DFT results

compound	symmetry	system	theory	remark	result
In4P2AsSb	C2	-	LAK	doubtful: it includes the strain energy of another functional's geometry	heat of formation -0.4 eV per atom
LaAgTa2O7	I-4m2	-2% uniaxial strain along [110]	PET-OMat-S (machine-learned potential)	-	strain energy Es 2.751 meV/atom; uniaxial tensile stress (negative in compression) -2.913 GPa